formula  space group  system  method  remark  result
NiAl  Pm-3m  Cl at a vacancy trap on the Al sublattice, Cl adjacent to 8 Ni and 5 Al  r2SCAN  rough, from a coarse k-mesh  relaxation volume 6.7 Å^3
bare monoclinic ZrO2(-111)  -  O atom (bonded to Mo, and to Zr of the surface) of intact adsorbed MoO2Cl2, coverage 0.75 per nm²  r²SCAN ΔSCF on r²SCAN+rVV10 geometries  its lab check passed, but had no case like this; at best metastable, as a reacted form is lower  EB(O 1s) (adsorbate-free surface E_vac = 0, calibrated to one experimental line) 535.77 eV; O 1s CLS relative to the substrate component 0.62 eV; O 1s CLS in the initial-state approximation, relative to the substrate peak 0.74 eV; O 1s core-level shift from the substrate line (final-state part only) -0.12 eV
quartz (SiO2)  P3221  (O_i–P_Si) defect complex, charge -1, atom: Si with 5 O at 1.67 to 1.84 Å and 1 P at 2.61 Å, 1.8 Å from the defect  r2SCAN  -  ground-state Bader charge of Si 3.22 e; Si Bader charge variation ΔQ with respect to the perfect lattice -0.01 e
In2O3 (amorphous)  -  In atom (bonded to 5 O; to 4 O without the defect; 3.29 Å from the defect) at interstitial H (charge +1; as a hydroxyl; nearest metals In at 2.6 Å, In at 2.8 Å, In at 2.9 Å, In at 3.2 Å and In at 3.3 Å)  LAK on r²SCAN geometries  such values missed their lab check, which had only other elements; a learned potential made the glass; the sign means little, as η is near 1  ¹¹⁵In quadrupolar coupling constant C_Q 170 MHz
Ga3≡N• dangling bond near the SiO2/GaN(1-100) interface  -  1.0 angstroms inside the GaN from interface 1  HSE06  one site in one model; shallow levels aren't counted  most stable defect charge state with the Fermi energy at the valence-band maximum of GaN 0.00 e; stable defect charge state at EF = EC of GaN -1 e
Co_5/1T-PtSe2 (monolayer)  -  lowest-energy 3D or upright configuration  r²SCAN+rVV10  -  shortest intracluster Co–Co distance 2.30 Å; shortest adsorbate–Se(surface) distance 2.33 Å; Bader charge transfer from the cluster to the support (positive when the cluster loses electrons) 1.25 e; total Hirshfeld spin moment of the cluster 10.2 Bohr magnetons; E_adh, frozen free-cluster reference (positive = bound) 4.67 eV
InGaZnO4 (amorphous)  -  Ga atom (neighbours O at 1.83, 1.84 and 1.84 Å; H at 1.71 Å; nearest metal Ga at 3.06 Å; 1.71 Å from the defect) at an O vacancy holding two H (charge +2; as one H on metal and a hydroxyl; the missing O was bonded to 2 Ga and 1 Zn; nearest metals Ga at 1.8 Å, Ga at 1.9 Å, Zn at 2.5 Å, Zn at 3.9 Å and Ga at 3.9 Å)  r2SCAN  such values missed their lab check; a learned potential made the glass  C_Q(⁷¹Ga) -17.0 MHz; EFG asymmetry parameter η 0.75
surface reaction HI(ads) + O(ads) → OH(ads) + I(ads) on Ru(0001) bearing 11.8 preadsorbed O per nm²  -  supercell area of 1.02 nm²  rev-vdW-DF2  not checked against measurements  reaction energy with each species adsorbed separately -1.17 eV
gaseous Si(NEt2)(OMe)2  -  name: (diethylamido)dimethoxosilicon  ωB97M-V//ωB97X-D3(BJ)  -  silicon 3p content of the orbital containing the added electron in the relaxed negative ion 41 %; silicon 3s content of the orbital containing the added electron in the relaxed negative ion 27 %; oxygen 2p content of the orbital containing the added electron in the relaxed negative ion 17 %; carbon 2p content of the orbital containing the added electron in the relaxed negative ion 4 %; rms radius of the anion orbital holding the extra electron after geometry relaxation 1.8 Å
amorphous oxide with a metal composition of In:Ga:Zn = 2:1:1  -  O atom (bonded to 1 In and 2 Ga; 3.76 Å from the defect) at an O vacancy holding two H (charge +2; as one H on metal and a hydroxyl; the missing O was bonded to 4 In; nearest metals In at 2.0 Å, In at 2.3 Å, In at 2.4 Å, In at 2.7 Å and In at 3.6 Å)  r2SCAN  not checked against measurements; a learned potential made the glass; without the cell's charged background, about 0.2 eV higher per unit of positive charge; with the core hole its sign may differ  initial-state O 1s binding energy relative to the average for oxygen in the defect-free film 0.23 eV; initial-state chemical shift of the O 1s XPS binding energy from the same atom's defect-free value 0.24 eV
fcc Rh Σ5 (210)[001] symmetric tilt grain boundary with Cl segregant  -  solute in place of Rh, solute density per area 3.1 nm⁻²  LAK + Landauer transport  the same calculation in r2SCAN missed its lab check on pure metals' clean boundaries  solute contribution to the specific grain boundary resistance 0.192 fΩ m²; RA 0.494 fΩ m²; mean probability of electron backscattering at the interface 53.9 %; Landauer conductance per unit cross-sectional area 1.092 ×10¹⁵ S/m²
Y3Al5O12 garnet  -  Si_i defect  HSE06  a further charge may be stable; a lower state may be missing; this method missed its lab check  highest stable defect charge state 4 e; minimum stable charge state 0.00 e
scission of a ring bond in cyclo[CH(O)CHCHCHCH]*, yielding CHCHCHCH(CH)O*, on Mo(111)  -  -  harmonic transition-state theory on rev-vdW-DF2  this method missed its lab check on barriers  log10 k_fwd (s⁻¹) at 200 °C 3.8; log10 k_fwd (s⁻¹) at 300 °C 5.5; log10 k_fwd (s⁻¹) at 400 °C 6.7; log10 kb(300 °C) in s⁻¹, backward reaction 3.5
conversion of [Si(OH)4] to [Si(C6H4NO2)(OH)3] in water with uptake of C6H5NO2 and release of H2O  -  ligand, in any protonation state: picolinate  DLPNO-CCSD(T)/CBS//B3LYP-D4 plus ωB97M-V/SMD solvation with no outer waters  not checked against measurements, and ωB97M-V/SMD's mean absolute error on binding constants is 8.1 log units  log10(Keq) at T = 25 °C -3.4
the gas-phase dissociation Mo(NtBu)2(OH) → Mo(NtBu)(OH) + NtBu  -  -  ωB97M-V//ωB97X-D3(BJ)  not checked against measurements  bond dissociation energy (BDE) at 0 K 4.35 eV
gas-phase reaction CH3CH(CH3)NC(CH3)NC(CH3)CH3 → CH3C(CH3)NC(CH3)NH + CH3CHCH2  -  -  r²SCAN+rVV10//PBE0-D3(BJ)  the same calculation in ωB97M-V missed its lab check on main-group barriers  transition-state enthalpy relative to reactants at 298 K, one step 244.8 kJ mol⁻¹